At the r2SCAN meta-GGA level, an In atom (bonded to 6 O; to 5 O without the defect; 2.70 Å from the defect) at interstitial H (charge +1; as a hydroxyl; nearest metals Zn at 2.4 Å, In at 2.6 Å, In at 2.7 Å, Zn at 2.9 Å and Zn at 3.0 Å) in amorphous phase of InGaZnO4 (3 K/ps quench) (remark: not checked against measurements; a learned potential made the glass; without the cell's charged background, about 0.2 eV higher per unit of positive charge; with the core hole its sign may differ) shows an initial-state In 1s core-level binding energy shift relative to the In average in the defect-free film of 0.07 eV and a defect-induced initial-state shift in the In 1s binding energy of the same atom of 0.03 eV.